First-principles data

At the HSE level, F on O's site in amorphous In-Ga oxide (In:Ga = 1:5) (at an O site originally bonded to Ga at 1.89 Å, Ga at 1.93 Å, Ga at 2.06 Å, Ga at 2.28 Å) (remark: a learned potential made the glass; not checked against measurements; one site in one model; includes a lasting rearrangement of the glass) shows a transition level below conduction band (+1/-1) of -0.82 eV.
According to HSE06 (relaxed in HSE06), interstitial H in a non-crystalline In-Ga-Zn mixed oxide (In:Ga:Zn = 3:1:2 by moles of metal) (168-atom model no. 7) (remark: a learned potential made the glass; not checked against measurements; the RPA puts such levels lower in energy) has a transition level below conduction band (+1/-1, between each charge's most stable site, counting only the hydride at -1) of -0.87 eV and a transition level below conduction band (+1/-1, between each charge's most stable site) of -0.62 eV.
According to HSE, the nitrogen-on-oxygen substitutional defect in amorphous indium-gallium-zinc oxide (In:Ga:Zn molar ratio of 4:2:3) (O site, original bond lengths 2.08 Å (Zn) and 2.11, 2.18, 2.21 Å (In)) (remark: a learned potential made the glass; not checked against measurements, and a related check on crystals missed; a single hole may be bound too weakly; one site in one model) has a transition level below conduction band (+1/0) of 0.83 eV, a transition level below conduction band (0/-1) of 0.67 eV, a transition level above valence band (+1/0) of 1.26 eV and a transition level above valence band (0/-1) of 1.42 eV.
At the HSE level, an O vacancy capturing one H in amorphous In-Ga-O (In:Ga = 2:1) (averaged over 3 sites with In2Ga2 surroundings) (remark: a learned potential made the glass; not checked against measurements; the RPA puts such levels lower in energy; leaves out sites that trap nothing; some of its traps are shallow in r2SCAN, and may ionise in a larger cell) shows a transition level below conduction band (+1/-1) of -0.93 eV and a transition level below conduction band (+1/-1, after any downhill hop at each charge) of -1.11 eV.
According to HISS, an interstitial O2 molecule in amorphous In-Zn oxide (In:Zn = 5:1) (at a site beside a void where it rests at charge 0 as a triplet O2 molecule, with O bonded to no metal, and O bonded to no metal) (remark: a learned potential made the glass; not checked against measurements, and a related check on crystals missed; one site in one model; includes a lasting rearrangement of the glass) has a transition level below conduction band (0/-2) of 0.44 eV and a transition level below conduction band (-1/-2) of 0.31 eV.
According to HSE06 (relaxed in HSE06), a-Ga2O3 with interstitial O (where at net charge 0 the defect is a peroxide dumbbell, its two O ends bound to Ga at 1.92/2.08 Å and 1.89/2.10 Å respectively) (remark: a learned potential made the glass; not checked against measurements, and a related check on crystals missed; one site in one model; includes a lasting rearrangement of the glass) has a transition level below conduction band (-1/-2) of 1.96 eV, a transition level above valence band (0/-2) of 2.01 eV and a transition level above valence band (-1/-2) of 1.75 eV.
According to DD-PBE0, amorphous gallium zinc oxide (Ga:Zn = 1:2 in atomic ratio) with interstitial oxygen (site with a peroxide configuration at q = 0, O–Ga = 1.90 Å and O–Zn = 2.08 Å on one O, O–Zn = 1.92 and 1.98 Å on the other) (remark: a learned potential made the glass; not checked against measurements, and a related check on crystals missed; one site in one model) has a transition level below conduction band (0/-2) of 1.55 eV and a transition level above valence band (0/-2) of 2.22 eV.
According to HISS, oxygen interstitial in low-density a-InGaZnO4 with a density of 5.53 g cm⁻³ (site relaxing to a peroxide at q = 0, d(O–Zn) = 1.96 Å and d(O–In) = 2.13 Å on the first O, d(O–In) = 2.18, 2.24, 2.33 Å on the second) (remark: a learned potential made the glass; not checked against measurements, and a related check on crystals missed; a single hole may be bound too weakly; one site in one model; includes a lasting rearrangement of the glass) has a transition level below conduction band (0/-1) of -0.06 eV, a transition level below conduction band (-1/-2) of 2.00 eV, a transition level above valence band (0/-1) of 3.50 eV and a transition level above valence band (-1/-2) of 1.45 eV.